DFT results

Ba6TeSe3S2 [C2/m] was studied in r2SCAN+rVV10, where its c_v at 298 K equals 0.233 J/g·K. Within HSE06 + SOC, electrons in Ta3O7F [Cmmm] is found to have a Seebeck coefficient α for a doping density of 1e+18/cm³ at 600 K of -619 uV/K, a Seebeck coefficient α for a doping density of 1e+19/cm³ at 600 K of -421 uV/K, a Seebeck coefficient α for a doping density of 1e+20/cm³ at 600 K of -231 uV/K and a Seebeck coefficient α for a doping density of 1e+21/cm³ at 600 K of -71 uV/K. Sb6O5F8 [P1] was studied in r2SCAN+rVV10 and r2SCAN, where its frequency of the strongest IR mode equals 541 cm-1, its intensity of the strongest IR band equals 859 km/mol, its total infrared intensity equals 10398 km/mol and its highest longitudinal-optic (LO) polar mode frequency equals 812 cm-1. Within r²SCAN, Hf₂Te [C2/m] is found to have a 1D u_rms(Hf) at 298 K of 0.075 Å and a 1D u_rms(Te) at 298 K of 0.079 Å.